DFT results

When LaP(100) [Fm-3m] on top of SiO2(001) [I-42d] is calculated with r2SCAN+rVV10, the W_sep is 0.74 J/m2 and the interface dipole is -1.32 eV.
When valence-band holes in Bi4S3Se3 in Pmc21 is calculated with r2SCAN + spin-orbit coupling (remark: The undoped crystal's own electrons and holes change the coefficient by 10 μV/K or more up to 10¹⁹ per cm³ at 900 K, and the second set's often at heavier doping and lower temperature too. Those values hang on the gap, and on giving electrons and holes the same relaxation time. r2SCAN usually makes a gap too narrow. HSE06 gives these bands a gap of 1.11 eV), the thermoelectric power (TEP) at 300 K with doping of 1e+21 per cubic centimetre is 51 μV K⁻¹.
When VPd11 in Cmmm is calculated with r2SCAN + spin-orbit coupling, the MAE density is 0.34 MJ/m³ and the magnetic anisotropy energy (MAE) is 0.38 meV per magnetic atom.
We ran r2SCAN+rVV10 on antimony-121 Mössbauer spectra of La6PdSb2 in P-62m and found that its quadrupolar coupling constant at the Sb nucleus is -0.37 mm/s, its Sb-site Vzz is 0.85 ×10²¹ V/m² and its Sb-site field-gradient asymmetry parameter is 0.40.
We ran r2SCAN on AgAuHfZr in P4mm and found that its Au-site Vzz is -19.0 ×10²¹ V/m² and its Au-site field-gradient asymmetry parameter is 0.00.
We ran r2SCAN on LaPdPtAl in R3m and found that its Pt-site Vzz is 20.9 ×10²¹ V/m² and its Pt-site field-gradient asymmetry parameter is 0.00.
When CrNiP in Pnma is calculated with r2SCAN + spin-orbit coupling, the μ_orb of Cr (spins ∥ b) is -0.006 Bohr magnetons and the Cr orbital moment for magnetization along the a axis is -0.006 Bohr magnetons.
We ran r2SCAN on Sr4SnP in P4/mmm and found that its E above hull is 54 meV atom⁻¹, its cohesive energy Ec is 3.16 eV atom⁻¹, its N(EF) is 0.19 per eV per atom, its band value of the electronic specific heat coefficient is 2.70 mJ/(mol K²), its mass density is 3.73 g cm⁻³ and its formation energy E_f calculated with spin–orbit coupling (SOC) is -0.856 eV atom⁻¹.